{"formula": "isolated neutral He–Ru diatomic system", "case": "zero of energy at infinitely separated atoms, lowest electronic state obtained", "xc": "scalar-relativistic LDA", "remark": "not checked against measurements", "interaction energy (1.3 Å apart) [eV]": 2.340, "interaction energy (1.4 Å apart) [eV]": 1.188, "interaction energy (1.5 Å apart) [eV]": 0.596, "interaction energy (1.6 Å apart) [eV]": 0.335, "interaction energy (1.8 Å apart) [eV]": 0.292, "interaction energy (2 Å apart) [eV]": 0.198}
{"formula": "Al7ScN8", "sg": "#8", "case": "silver incorporated on the scandium sublattice, ordered phase of the alloy", "xc": "DD-RSH-CAM", "remark": "less sure for a partly filled d or f shell; the carriers may be the host's own; a charge may not be stable", "transition level above valence band (+4/+1) [eV]": 0.71, "transition level below conduction band (+4/+1) [eV]": 5.31}
{"formula": "gas-phase electron-impact dissociative ionization TaCl4(OSiH3) + e⁻ → SiH3O⁺ (rearranged) + TaCl4 + 2e⁻", "xc": "PBE0-D3(BJ)//ωB97X-D3(BJ)", "remark": "not checked against measurements", "thermochemical threshold energy at 0 K [eV]": 10.89}
{"formula": "amorphous InGaZnO4 (cooled at 3 K/ps)", "case": "O atom (bonded to 1 In and 3 Ga; to 1 In and 2 Ga without the defect; 2.40 Å from the defect) at interstitial H (charge -1; as H on metal; nearest metals Ga at 1.7 Å, Zn at 1.8 Å, Ga at 2.5 Å, In at 2.9 Å and In at 3.2 Å)", "xc": "r²SCAN", "remark": "not checked against measurements; a learned potential made the glass; usually not the lowest form at this charge; without the cell's charged background, about 0.2 eV higher per unit of positive charge; with the core hole its sign may differ", "initial-state O 1s binding-energy shift (relative to its element's mean in the defect-free film) [eV]": 0.26, "initial-state O 1s binding-energy shift (relative to the same atom without the defect) [eV]": 0.05}
{"formula": "AlTi2C", "sg": "#194", "case": "silicon diffusion via vacancies, substitutional on the Al site, paired with V_Al", "xc": "optB86b-vdW on r²SCAN geometries", "remark": "the same calculation in r2SCAN missed its lab check", "activation energy of diffusion at a fixed vacancy concentration [eV]": 0.75}
{"formula": "gaseous SiH3(StBu)⁻", "case": "doublet, anion of: (tert-butanethiolato)silane", "xc": "ωB97X-D3(BJ)", "remark": "the ion is at best metastable", "largest H-Si-S angle [degrees]": 161}
{"formula": "AlSb", "sg": "#216", "case": "interstitial nitrogen", "xc": "r²SCAN+rVV10", "distance from the N atom to its nearest neighbour, Al (charge 0) [Å]": 1.80, "distance from the N atom to its nearest neighbour, Al (charge -1) [Å]": 1.78, "distance from the N atom to its nearest neighbour, Al (charge -3) [Å]": 1.91}
{"formula": "CHC adlayer on the Ni/Si-terminated NiSi(111) surface", "case": "A = 1.16 nm²", "xc": "optB88-vdW//rev-vdW-DF2", "remark": "not checked against measurements; the surface itself rearranges; at best metastable in rev-vdW-DF2", "mean formation energy per adsorbate (8.6 per nm², against CH4(g) and H2(g)) [eV]": 3.45}
{"formula": "Si-Br bond breaking in SiH3-Br (etch species: HF2⁻, solvent: water)", "case": "3 additional explicit H₂O, etchant at 1 mol L⁻¹, associative reaction path", "xc": "ωB97M-V/C-PCM//B3LYP-D4", "remark": "this method missed its lab check; no saddle was found, so a constrained structure stands in for it; in ωB97M-V/SMD it lies below a neighboring minimum, so is no barrier from that side", "Gibbs energy of the first transition state relative to the separated reactants (Si-F forms, 25 °C) [kJ/mol]": 30.9}
{"formula": "Ga2O3(010) (β phase, bare surface)", "case": "ligand transfer O* + CCl4 → O-CCl3* + Cl*, which hands Cl to a top Ga atom (originally bonded to 3 O), cell area 1.37 nm²", "xc": "transition-state theory on rev-vdW-DF2//r²SCAN+rVV10", "remark": "not checked against measurements; its electronic state is in doubt; the path was followed in a higher electronic state; the surface is metastable, as it has a lower form", "log10 of the rate of crossing the barrier in s⁻¹ (from the gas at 1 Torr, per free site, 150 °C)": 4.6, "log10 of the rate of crossing the barrier in s⁻¹ (from the gas at 1 Torr, per free site, 250 °C)": 4.0, "log10 of the rate of crossing the barrier in s⁻¹ (from the gas at 1 Torr, per free site, 350 °C)": 3.7, "log10 of the rate constant of crossing the barrier in s⁻¹ (from the adsorbed state, 150 °C)": 8.2, "log10 of the rate constant of crossing the barrier in s⁻¹ (from the adsorbed state, 250 °C)": 9.1, "log10 of the rate constant of crossing the barrier in s⁻¹ (from the adsorbed state, 350 °C)": 9.8}
{"formula": "Ge dangling bond with two Ge and one O back bonds near the Ge(001)/Al2O3 interface", "case": "0.3 Å into the Ge from interface 2, the lower (001) face of Ge against Al2O3, total charge 0, reaction: Ge• + HF → Ge-F + H", "xc": "LC-ωPBE", "remark": "one path at one site in one model; the released atom ends up bonded, not free; the start is hardly a minimum; not checked against measurements", "forward barrier [eV]": 0.05, "reaction energy (final less initial state) [eV]": -0.07}
{"formula": "HfZrO4", "sg": "P-1", "case": "Zn on Zr's site, an ordered alloy, in the growth that favours it most, with chemical potentials relative to the elements of -2.18 eV for Zn and -9.04 eV for Zr", "xc": "r²SCAN with HSE06 band edges", "remark": "not checked against measurements", "formation energy with Fermi level at valence band top (charge 0) [eV]": 3.73, "formation energy with Fermi level at valence band top (charge -2) [eV]": 6.18, "formation energy with Fermi level in mid gap [eV]": 0.80}
{"formula": "CuAu-type InMg", "xc": "PBEsol + Boltzmann transport", "remark": "the same calculation in r2SCAN missed its lab check", "phonon-limited resistivity at 673 K (along a) [μΩ cm]": 11.1, "phonon-limited resistivity at 673 K (along c) [μΩ cm]": 13.8, "phonon-limited resistivity at 673 K (averaged over directions) [μΩ cm]": 11.9}
{"formula": "amorphous In-Ga-Zn oxide (In:Ga:Zn = 10:1:1)", "case": "In atom (bonded to 6 O at 2.04 to 2.40 Å), defect-free, quenched sample 4", "xc": "LAK on r²SCAN geometries", "remark": "such values missed their lab check, which had only other elements; a learned potential made the glass; the sign means little, as η is near 1", "quadrupole coupling C_Q of ¹¹⁵In [MHz]": -168}
{"formula": "ScAl3", "sg": "#221", "case": "N_i diffusion", "xc": "r²SCAN", "remark": "not checked against measurements", "migration barrier for diffusion in three dimensions (without zero-point energy) [eV]": 1.08, "migration barrier for diffusion in three dimensions (with zero-point energy) [eV]": 1.06}
{"formula": "gas-phase reaction Cu(hfac)(vtms) → Cu(hfac) + vtms", "case": "hfac: hexafluoroacetylacetonate, vtms: vinyltrimethylsilane, SiC5H12", "xc": "r²SCAN+rVV10//PBE0-D3(BJ)", "remark": "not checked against measurements", "reaction enthalpy at 298 K [kJ/mol]": 219.3}